Calculated properties

Crystal  Space group  System  Functional  Remark  Result
corundum (Al2O3)  -  Zr-Ge pair (ZrAl–GeAl), charge -2, atom: Al with 3 O at 1.79 Å, 2.5 Å from the defect  r2SCAN ΔSCF  such values missed their lab check, which had only other elements  core-level Al 2p binding-energy shift (relative to the perfect crystal) -1.26 eV; initial-state part of the Al 2p shift (relative to the perfect crystal) -0.77 eV; final-state (screening) part of the Al 2p shift (relative to the perfect crystal) -0.49 eV
B4 ZnO  -  vacancy-Cu pair (VO–CuZn), charge 0, spin 1/2, about Cs symmetry, nucleus: Zn with 4 O at 1.96 to 2.00 Å, 3.19 Å from the atom with the most spin  r2SCAN on HSE06 geometries  this charge is never the stable one  quadrupole coupling eQVzz/h of ⁶⁷Zn 4.39 MHz; net spin on the atom (in its Voronoi cell) 0.003 electrons
splitting of surface-bound Si3H8 into adsorbed SiH3SiH2SiH2 and one hydrogen adatom on the silicon-terminated (112) face of tetragonal WSi2 precovered with 8.0 chlorine atoms per square nanometer  -  1.24 nm² surface supercell  RPBE//rev-vdW-DF2  the surface itself rearranges; the layer rearranges into a lower form than its reference; the layer has a lower arrangement that the search missed; counts from the reactant's rearranged layer; the top may be too high, as its layer is in a higher form than the reactant's; may include a further rebuilding of the surface; the reactant is unbound in this method, so this means little  activation barrier from the adsorbed reactant 1.51 eV
ZrSiO4  I41/amd  Na on Zr's site  r2SCAN with HSE06 band edges + a polaron self-interaction correction  an unsure finite-size correction; a charge may not be stable; the host's gap may be too narrow; the carriers probably lie mostly on the host's atoms  transition level above valence band (-2/-3) 1.91 eV; transition level below conduction band (-2/-3) 4.54 eV
dissociation of adsorbed H2 into 2 adsorbed H on Ru(10-15) precovered with 2.4 N,N'-dimethylacetamidinate per nm²  -  1.69 nm² cell, Me-amd: N,N'-dimethylacetamidinate  harmonic transition-state theory on r2SCAN+rVV10//rev-vdW-DF2  the same calculation in rev-vdW-DF2 missed its lab check on clean surfaces' barriers; an adsorbed state may be short-lived; it may split as it lands  log10 of the forward rate constant in s⁻¹ (200 °C) 10.7; log10 of the forward rate constant in s⁻¹ (300 °C) 11.1; log10 of the forward rate constant in s⁻¹ (400 °C) 11.4
CO3²⁻ binding to [Ce(H2O)8]³⁺ in water to give [Ce(CO3)(H2O)7]⁺ with release of H2O  -  ligand, in any protonation state: carbonate  LC-ωPBE-D3(BJ)/SMD//B3LYP-D4 with no outer waters  the same calculation in ωB97M-V/SMD missed its lab check; the method's mean absolute error on like measurements is 10.4 log units  log10 of the binding constant at 25 °C 17.2
bulk solid Ga2O3  C2/m  etch reaction 1/2 Ga2O3(s) + 3 CH3SH(g) → Ga(SCH3)3(g) + 1.5 H2O(g)  r2SCAN+rVV10  -  overall reaction energy per atom removed 0.74 eV
clean RuAl(110) surface  -  surface Ru atom (bonded to 6 Al and 4 Ru, and to Pt of the adsorbate; level with the adsorbate-free surface's top heavy atom) beside intact adsorbed Pt(MeCp)Me3, areal coverage of 1.00 per square nanometer  r2SCAN on r2SCAN+rVV10 geometries  partly dissociated, with a bond stretched by over 18%; at best metastable, as a reacted form is lower  Bader charge of Ru (ground state) -1.58 e; Bader charge of Ru (with the core hole, counting its charge) -1.48 e
freestanding (100)-oriented cubic Fm-3m HfO2 thin film with a thickness of 6 cation layers  -  1 H2O adsorbed on each surface per 25 Å² cell  one-shot HSE06 on r2SCAN+rVV10 orbitals and geometries  not checked against measurements  energy of the crystal that it was cut from relative to the bulk monoclinic (P21/c) phase 238.1 meV per cation
Si2 Zr1  #63  vacancy-mediated migration of Sc, on Zr's site, paired with a Zr vacancy, axes c < a < b  RPBE on r2SCAN geometries  not checked against measurements; activation energies built on it missed their lab check  migration barrier (along [100]) 4.81 eV; upper bound on the migration barrier (within the (010) plane) 4.88 eV; upper bound on the migration barrier (in all three dimensions) 5.14 eV; top of the highest hop in which the guest moves (above the lowest guest-vacancy pair) 4.66 eV
aqueous cleavage of the Si-H bond of Si-H at a corner of a ten-atom cage cut from silicon and capped with H, as on a (111) face (a cluster model of silicon) by F⁻ with NH4⁺  -  associative route in 1 M pre-associated etchant with 3 extra explicit solvent waters  ωB97M-V/C-PCM//B3LYP-D4  this method missed its lab check; no saddle was found, so a constrained structure stands in for it; in ωB97M-V/SMD it lies below a neighboring minimum, so is no barrier from that side  Gibbs energy of the first transition state relative to the separated reactants (Si-F forms, 25 °C) 56.6 kJ/mol
h-BN  -  N-Al pair (NB–AlB), at the measured lattice, charge 0, atom: N with 2 B at 1.40 to 1.41 Å and 1 Al at 1.75 Å, 1.7 Å from the defect  r2SCAN meta-GGA  -  Bader charge of N (ground state) -2.25 e; change in the Bader charge of N (from the perfect crystal) -0.03 e
a-InGaO (In:Ga = 1:2)  -  O atom (bonded to 3 In and 1 Ga; 2.78 Å from the defect) at an O vacancy holding one H (charge -1; as H on metal; the missing O was bonded to 1 In and 2 Ga; nearest metals Ga at 1.5 Å, In at 1.6 Å, Ga at 2.3 Å, Ga at 3.3 Å and In at 3.4 Å)  r2SCAN meta-GGA  not checked against measurements; a learned potential made the glass; metals trap two of the electrons, and in HSE06 such forms are almost never as stable as charge +1; without the cell's charged background, about 0.2 eV higher per unit of positive charge; with the core hole its sign may differ  initial-state O 1s binding-energy shift (relative to its element's mean in the defect-free film) 0.39 eV; initial-state O 1s binding-energy shift (relative to the same atom without the defect) 0.21 eV
IrSi  Pnma  W on Ir's site  PBEsol on r2SCAN geometries  not checked against measurements  solution energy (against bulk W and bulk Ir) 1.74 eV
rutile TiO2  #136  Re substituting for Ti (ReTi), net magnetization 1 μB (q = +2), 2 μB (q = +1), metastable geometry for q = +1  HISS  depends on the cell's size; such values missed their lab check  relaxation energy (charge +2, from the geometry of charge +1) 1.00 eV; Huang Rhys factor (charge +2, from the geometry of charge +1) 20; effective phonon energy (charge +2, along the +2/+1 configuration coordinate) 44 meV; relaxation energy (charge +1, from the geometry of charge +2) 0.96 eV; Huang Rhys factor (charge +1, from the geometry of charge +2) 20; effective phonon energy (charge +1, along the +2/+1 configuration coordinate) 42 meV
BSG oxide with a 4:15 B-to-Si atomic ratio (simulation cell Si30B8O72)  -  one He atom, at one cell's bottleneck, in a ring of 6 Si, 2 B and 8 O atoms, centred 2.07 Å from the nearest atom of the undisturbed glass, closest contact He to O 2.26 Å, at the transition state  r2SCAN+rVV10  the glass is a bond-switching model  harmonic wavenumber of the guest with the glass held still (highest mode) 480 cm-1; harmonic wavenumber of the guest with the glass held still (2nd highest mode) 210 cm-1
P-substituted ZnO (P63mc, Zn-site dopant fraction 6.25%, dopant concentration 2.6×10²¹ cm⁻³)  -  periodic array of neutral dopants, undoped r2SCAN lattice, site symmetry m, no SOC  r2SCAN meta-GGA  not checked against measurements  dopant scattering potential for electrons (rms matrix element times cell volume, between states 0.60 Å⁻¹ apart and 1.05 eV from the band edge) 180 eV Å³
wurtzite AlN  P63mc  Ge on Al's site next to Y on Al's site, charge 0, spin 1/2, about C1 symmetry, nucleus: Y with 5 N at 2.16 to 2.93 Å, part of the defect, 2.92 Å from the atom with the most spin  PBEsol on HSE06 geometries  this charge is never the stable one; the isotropic part lacks core polarization  isotropic ⁸⁹Y hyperfine coupling a -15.6 MHz; axial ⁸⁹Y hyperfine coupling b (A∥ = a + 2b) -5.59 MHz
rearranged, initially bare monoclinic ZrO2(001) surface in which 2.8 O atoms per nm² have each been replaced by 2 Cl  -  reaction O(surface) + 2 HCl(g) → 2 Cl(surface) + H2O(g), surface unit cell of 1.07 nm²  RPBE//r2SCAN+rVV10  not checked against measurements; a rebuilt layer, which a real surface needn't reach  mean reaction energy (from zero up to this coverage) -1.05 eV; mean reaction energy (from 0.9 per nm² up to this coverage) -0.57 eV
reaction MoHCp(CO)3* + H* → MoH(CO)3* + CpH* on Mo(110) precovered with 11.4 H per nm²  -  1.75 nm² surface supercell  harmonic transition-state theory on rev-vdW-DF2  this method missed its lab check on clean surfaces' barriers; it may split as it lands; the barrier may be far too high, as the path may not begin at the reactant's lowest pose; the path's real top is probably higher; only an estimate, as no saddle converged; may be too fast, as any rise to the separated fragments isn't counted  log10 of the forward rate constant in s⁻¹ (200 °C, per site at unit coverages) -30.6; log10 of the forward rate constant in s⁻¹ (300 °C, per site at unit coverages) -22.7; log10 of the forward rate constant in s⁻¹ (400 °C, per site at unit coverages) -17.2
bare tetragonal W2N(001), of the β-Mo2N type  -  ordered monolayer of the thiol C8H18S (R-SH → RS* + ½ H2, R = octyl), coverage 5.46 molecules nm⁻², 1 per surface cell  rev-vdW-DF2  -  number of gauche bonds in the tails 0 per cell; mean number of bonds to the surface 2 per molecule; mean bond length from the molecule's S to the surface's W 2.54 Å
solid Cu(hfac)2  -  molecular crystal, space group P-1, 1 formula unit per primitive cell  rev-vdW-DF2  this method missed its lab check on differences between like compounds; melting and decomposition are ignored; this method overstates metal-organics' vapor pressures, on average over tenfold; a very soft mode may overstate the entropy and pressure; this functional's sublimation energies depend on the pseudopotentials  log10 of the vapor pressure in Pa (0 °C) -1.5; log10 of the vapor pressure in Pa (25 °C) 0.2; log10 of the vapor pressure in Pa (50 °C) 1.6
Ge-Si bond oxidation in an aqueous medium with HO2⁻ as the oxidant (SiGe represented by a Ge(OH)2F-SiH3 cluster)  -  pathway other than the lowest located, oxidation via two or more elementary steps, 3 additional waters treated explicitly, 1 molar etchant  LC-ωPBE-D3(BJ)/SMD//B3LYP-D4  this method missed its lab check; rough, as a constrained structure stands in for a saddle; ωB97M-V's barriers for Ge and SiGe are far above those from measured etch rates  Gibbs energy barrier at 25 °C (largest rise from the reactants or any minimum reached first) 105.0 kJ/mol
reaction Hf(N(CH3)2)2(Cp)* → Hf(N(CH3)2)2* + (Cp)* on Si-terminated HfSi(210) (axes b < c < a)  -  -  harmonic transition-state theory on optB88-vdW//rev-vdW-DF2  the same calculation in rev-vdW-DF2 missed its lab check on barriers; DFT didn't follow the whole path  log10 of the forward rate constant in s⁻¹ (200 °C) 0.2; log10 of the forward rate constant in s⁻¹ (300 °C) 2.7; log10 of the forward rate constant in s⁻¹ (400 °C) 4.5; log10 of the backward rate constant in s⁻¹ (300 °C, per site at unit coverages) 8.1